Calculated properties

DFT (r2SCAN) gives a Zn atom (bonded to 4 O; 3.27 Å from the defect) at interstitial H (charge -1; as H on metal; nearest metals Zn at 1.6 Å, Zn at 1.8 Å, Zn at 3.3 Å, Ga at 3.4 Å and Ga at 3.7 Å) in a-InGaZnO4 (low density, 5.24 g/cc) (remark: not checked against measurements; a learned potential made the glass; usually not the lowest form at this charge; without the cell's charged background, about 0.2 eV higher per unit of positive charge; with the core hole its sign may differ) an initial-state Zn 1s core-level binding energy shift relative to the Zn average in the defect-free film of -0.41 eV and an initial-state zinc 1s core-electron binding energy minus that of the same atom without the defect of 0.08 eV.
DFT (r2SCAN) predicts that the Al vacancy on Al-terminated fluorite AuAl2(111) (ideal cut, lowest-energy termination) (remark: not checked against measurements; this ideal face wouldn't be stable in equilibrium) has an E_form^eff (T = 300 °C, vs. bulk crystal at exact stoichiometry) of 0.32 eV.
optB88-vdW//rev-vdW-DF2 gives the surface step CH3C(CH2)CH3* + O* → CH3C(CH2)CH2* + OH* on the (110) face of tungsten (remark: the same calculation in rev-vdW-DF2 missed its lab check) an E_a relative to separately adsorbed reactants of 1.42 eV.
LDA on r²SCAN+rVV10 geometries predicts that Ta dopant on the Ti sublattice at the (100)-plane 180° domain wall in tetragonal PbTiO3 (with a and b clamped to SrTiO3, charge +1, defect at (0.5, 0.5, 0.5) of the non-polar parent's cell, one defect per 65 Å² of wall, wall moving held flat) (remark: not checked against measurements; may not be converged with the cell's length) has a barrier to domain-wall motion in the defect-free reference, same wall area of 0.360 eV.
ωB97M-V//ωB97X-D3(BJ) predicts that the gas-phase H-loss channel [LaHCl2]⁺ → [LaCl2]⁺ + H (remark: not checked against measurements) has an energy of dissociation at 0 K of 0.05 eV.
r²SCAN on r²SCAN+rVV10 geometries gives a surface N atom (bonded to H and Si, and to Si of the adsorbate; donating an H bond to N; level with the adsorbate-free surface's top heavy atom) beside the adsorbed product of the step N-H* + SiH2I2 → N-SiH2I* + HI on β-Si3N4(0001) with 6.0 NH2 and 6.0 NH per nm² (coverage 0.67 per nm²) (remark: the product may have lower forms) a Q_Bader of N (ground state) of -2.04 e and an atoms-in-molecules (AIM) charge on N with the core vacancy present and its charge counted of -1.61 e.
rev-vdW-DF2 on r²SCAN+rVV10 geometries predicts that one Hf adatom on free-standing monolayer 1H-MoS2 with one Mo replaced by Nb (remark: not checked against measurements; a trap on the path costs more to leave; assumes that the spin changes freely) has an energy barrier for passing through the monolayer from the landing site of 2.84 eV.
HSE06 ΔSCF on r²SCAN+rVV10 geometries gives a surface O atom (bonded to Si, and to B of the adsorbate; level with the adsorbate-free surface's top heavy atom) beside reacted BCl3 (split into BCl2 (on O) and Cl (on Si)) on amorphous SiO2 with 4.1 F per nm² (coverage 0.69 per nm²) (remark: its lab check passed, but had no case like this; one small patch, and a learned potential made the glass; the surface is metastable, as it has a lower form; other products may be lower) an O 1s binding energy (referenced to the vacuum level of the adsorbate-free surface, calibrated to one measured line) of 539.29 eV and a ΔBE(O 1s) vs. the substrate peak of 0.48 eV.
non-spin-polarized r²SCAN+rVV10//rev-vdW-DF2 in VASP predicts that the elementary step Ru(cyclo[CCHCHCHCH])(ads) → Ru(ads) + cyclo[CCHCHCHCH](ads) on the Ru(0001) surface (remark: the same calculation in rev-vdW-DF2 missed its lab check; these minima needn't be the lowest) has an activation barrier of the forward step, referenced to the local minimum just before the saddle point of 0.896 eV and a barrier of the reverse reaction from the nearest minimum on the product side of the transition state of 0.206 eV.
HSE06-D3(BJ)//r²SCAN+rVV10 predicts that HfCl4 adsorbed on a full inhibitor layer of 3-hexyne (bound by hexyne + H* → C6H11*; 2.7 per nm²), less one molecule per cell, on amorphous MoO3 with 4.1 OH/nm² (model of the native oxide on Mo) (1.46 nm² cell) (remark: not checked against measurements; one patch of a glass that a learned potential made) has a molecular adsorption energy (negative if bound) of -1.07 eV.
PBE0-D3(BJ) on r²SCAN+rVV10 geometries predicts that the reaction Si-N + H2 → Si-H + H-N of one molecule with one Si-N bond in glassy Si2N2O (at one 1.69 Å bond picked as typical, with the attacked Si bonded to 1 O and 3 N, and the leaving N to 3 Si at angles of 90° and 156° to the bond) (remark: the same calculation in r2SCAN+rVV10 missed its lab check on reaction energies; a learned potential made the glass; the attacked bond doesn't fully break) has an overall reaction energy from the free gas molecule and guest-free glass to the product (negative if downhill) of 2.04 eV.
transition-state theory on optB88-vdW//r²SCAN+rVV10 predicts that trimethylindium adsorbed on bare Mo(110) slab (1.12 nm² cell, gas at 10 Pa) (remark: not checked against measurements) has a log10 of the equilibrium fractional coverage by the intact molecule at 250 °C, ignoring reactions of -8.0.
a collision-limit estimate on ωB97M-V//PBE0-D3(BJ) with Lindemann falloff gives the gas-phase reaction AlH(N(CH3)2)2 → AlH(N(CH3)2) + N(CH3)2 (remark: not checked against measurements) a log10 of the upper limit to the rate constant in s⁻¹ at 300 °C in 100 Pa of N2 of -15.8.
one-shot HSE06 on r²SCAN+rVV10 orbitals and geometries gives a t-HfO2 (001) slab in vacuum (P42/nmc, 7 cation layers) (indexed on a 3.6 × 3.6 × 5.2 Å cell, bare) (remark: not checked against measurements; the k-mesh can miss a band edge) an ionization energy averaged over both surfaces of 8.46 eV, an E_vac − E_CBM averaged over both faces of 2.98 eV and a calculated E_g (counting any surface states) of 5.48 eV.
r²SCAN molecular dynamics predicts that the Si PKA in silicon (Fd-3m) (bonded to 4 Si, 144-atom cell at 0 K, kicked about 3° off [100], 52° from pointing at a bonded neighbour, on a line that passes 1.9 Å from the Si atom 1.4 Å ahead, one trajectory after a recoil of 15.7 eV) has a time of maximum E_pot of 101.7 fs, a recoil atom displacement at peak potential energy of 3.69 Å and a minimum Si–Si pair separation r_min attained in the simulation box of 1.96 Å.
ωB97M-V//ωB97X-D3(BJ) predicts that the gas-phase dissociative electron attachment e⁻ + PHEt → PH + C2H5⁻ (remark: not checked against measurements) has a thermodynamic threshold energy at 0 K of 3.04 eV.
vdW-DF2 predicts that 3-hexyne adsorbed on TiN(111), with a full layer of NH in the places of the next N (coverage 0.68 per nm², intact) (remark: not checked against measurements; an idealized termination) has an adsorption energy, negative when adsorption is favourable of -0.52 eV.
DFT (r2SCAN) predicts that an O atom (neighbours Zn at 1.94 Å (which has 4 O), Zn at 2.00 Å (4 O), In at 2.11 Å (4 O); 3.22 Å from the defect) at an O vacancy (charge +1; the missing O was bonded to 2 In and 2 Zn; nearest metals Zn at 1.7 Å, In at 2.1 Å, Zn at 2.3 Å, In at 2.4 Å and In at 3.8 Å) in amorphous In-Ga-Zn oxide (In:Ga:Zn = 3:1:1) (remark: a learned potential made the glass; it may ionize in a larger cell; this form is never the stable one in HSE06) has a l = 0 component of the spin population in the atom's PAW augmentation sphere of 0.008 electrons and a p component of the local spin magnetization in the PAW sphere of 0.086 electrons.
PBE0-D3(BJ)//ωB97X-D3(BJ) predicts that the gas-phase dissociative electron attachment e⁻ + nacnac → CH3NC(CH3)CHCCH3⁻ + NMe (parent molecule: the neutral radical of the N,N'-dimethyl-2,4-pentanediiminato ligand) (remark: not checked against measurements) has a thermodynamic threshold energy at 0 K of 3.01 eV.
DFT (r2SCAN) gives a Ga atom (with a share of the trapped electrons; neighbours O at 1.89, 1.94 and 1.95 Å; nearest metal In at 2.81 Å; 1.81 Å from the defect) at an O vacancy holding one H (charge -1; as H on metal; the missing O was bonded to 1 In, 2 Ga and 1 Zn; nearest metals Ga at 1.8 Å, In at 2.0 Å, In at 2.2 Å, Zn at 2.5 Å and In at 3.2 Å) in amorphous 1:2:1 indium-gallium-zinc oxide (remark: such values missed their lab check; a learned potential made the glass; the structure isn't a minimum in HSE06; metals trap two of the electrons, and in HSE06 such forms are almost never as stable as charge +1) a C_Q(⁷¹Ga) of -18.1 MHz and an electric field gradient asymmetry parameter of 0.57.
PBE0-D3(BJ)/SMD//B3LYP-D4 with 12 explicit outer waters predicts that the equilibrium [WOF5]⁻(aq) + H2O ⇌ [WOF5(OH)]²⁻(aq) + H⁺(aq) (remark: the same calculation in ωB97M-V/SMD missed its lab check; the method's mean absolute error on like measurements is 2.2 log units) has an acid ionization constant (pK_a) at 25 °C of 9.7.
rev-vdW-DF2 predicts that CH3CHC(O)CHCHCHCH adsorbed on Rh(111) has a d(C_ads–Rh_surf), shortest of 2.01 Å, a d(O_ads–Rh_surf), shortest of 2.08 Å, a r_max(C–C), adsorbate-internal bonds of 1.50 Å and a d(C–O) in the adsorbate of 1.32 Å.
PBE0-D3(BJ)/SMD//B3LYP-D4 predicts that H3PO4-mediated Si–O bond hydrolysis in Si(OSiH3)2Cl–OSiH3 (SiO2 cluster model) in water (3 further explicit waters, etchant at 1 mol/L, associative path) (remark: this method missed its lab check; the change with temperature is unreliable) has a base-10 logarithm of the per-bond Eyring rate in s⁻¹ at 80 °C and an etchant concentration of 1 mol L⁻¹ of -0.4 and a base-10 logarithm of the per-bond Eyring rate in s⁻¹ at 160 °C and an etchant concentration of 1 mol L⁻¹ of -0.2.
LAK on r²SCAN geometries gives interstitial H (charge 0; as H on metal; nearest metals Zn at 1.7 Å, In at 2.1 Å, Zn at 2.4 Å, Zn at 2.9 Å and In at 3.0 Å) in a-In-Zn-O (cation ratio In:Zn = 1:1) (remark: not checked against measurements; a learned potential made the glass; the structure isn't a minimum in HSE06; this form is never the stable one in HSE06) an RMS field spread σ_B of the whole In, Ga and H EPR hyperfine pattern about its center of gravity of 23.9 mT, a standard deviation σ of the entire In, Ga and H hyperfine pattern in ESR after removing the nucleus with the largest contribution of 14.7 mT and a normalized participation ratio of the spin density (~160-atom cell) of 0.052.